Calculated properties

Within PET-OMat-S (machine-learned potential), Zn2CdHgS3Se (Amm2) (ε_biax = +2.25% in the (100) plane, all other strains zero) is found to have a strain energy of 9.669 meV per atom and a half-trace of the in-plane stress tensor (compression negative) of 2.706 GPa.
Within optB88-vdW, trirutile-type MgBi2O6 (uniaxial strain ε = +3% along [001]) is found to have a strain energy of 6.758 meV per atom and a uniaxial stress (+ tensile, − compressive) of 5.368 GPa.
chalcopyrite cadmium silicon arsenide (applied [110]–[001] shear of +3%) was studied in r2SCAN+rVV10, where its strain energy equals 3.157 meV per atom and its tangential stress equals 1.422 GPa.
Hg2Cd2Se3Te (Pm) ((100)-plane biaxial strain: -0.75%) was studied in GGA-PBEsol, where its strain energy equals 0.837 meV per atom and its half-trace of the in-plane stress tensor (compression negative) equals -0.600 GPa.
bismuth tetratitanate (Bi2Ti4O11) (C2/m) ((001)-plane biaxial strain: +1%) was studied in PET-OMat-S (machine-learned potential), where its strain energy equals 1.973 meV per atom and its half-trace of the in-plane stress tensor (compression negative) equals 2.475 GPa.
body-centered cubic tungsten (uniaxial strain ε = +0.5% along [111]) was studied in GFN1-xTB (tight binding), where its strain energy equals 0.569 meV per atom and its uniaxial stress (+ tensile, − compressive) equals 2.032 GPa.
MnP-type PdSi (Pnma) (-2.4% biaxial strain in the (100) plane) was studied in r²SCAN (remark: doubtful), where its strain energy equals 13.30 meV per atom.
Within GGA-PBEsol, delafossite YCuO2 (R-3m) (+3% shear strain between [11-20] and [1-100]) is found to have a strain energy of 2.560 meV per atom and a tangential stress of 1.810 GPa.
SiC (P42/mnm) (-1.6% biaxial strain in the (001) plane) was studied in WC, where its strain energy equals 8.833 meV per atom and its half-trace of the in-plane stress tensor (compression negative) equals -7.598 GPa.
MgZnO2 (P4/mmm) (uniaxial ε_[110] = +3%, ε⊥ = 0) was studied in LDA, where its strain energy equals 6.901 meV per atom and its uniaxial stress (+ tensile, − compressive) equals 7.560 GPa.
Mg2SSe (P-4m2) ((100)-plane biaxial strain: +1%) was studied in PET-MAD-S 1.6 (machine-learned potential), where its strain energy equals 1.360 meV per atom and its half-trace of the in-plane stress tensor (compression negative) equals 0.896 GPa.
KCuH2 (C2/m) (uniaxial strain ε = +1% along [001]) was studied in PET-MAD-S 1.6+D3(BJ) (machine-learned potential), where its strain energy equals 0.209 meV per atom and its uniaxial stress (+ tensile, − compressive) equals 0.452 GPa.
wurtzite zinc telluride (P63mc) ((10-10)-plane biaxial strain: +1.5%) was studied in r²SCAN, where its strain energy equals 3.779 meV per atom and its half-trace of the in-plane stress tensor (compression negative) equals 1.390 GPa.
Within GGA-PBEsol, zirconium germanate (ZrGeO4) (Cmmm) ((001)-plane biaxial strain: +1.5%) is found to have a strain energy of 5.534 meV per atom and a half-trace of the in-plane stress tensor (compression negative) of 5.202 GPa.
Al4P3As (Amm2) ((010)-plane biaxial strain: -3%) was studied in GGA-PBEsol, where its strain energy equals 20.14 meV per atom and its half-trace of the in-plane stress tensor (compression negative) equals -5.103 GPa.
Within GGA-PBEsol, rocksaline MgMoN2 ((10-10)-plane biaxial strain: -3%) is found to have a strain energy of 34.46 meV per atom and a half-trace of the in-plane stress tensor (compression negative) of -19.76 GPa.